According to r2SCAN meta-GGA, Co substituting for Ru at the Σ5 (210)[001] symmetric tilt grain boundary in CsCl-type RuAl (substituting on the most open Ru site, one solute atom per 1.19 nm²) (remark: not checked against measurements) has a solute segregation energy, referenced to a substitutional site in bulk RuAl (negative values favour segregation) of -0.27 eV.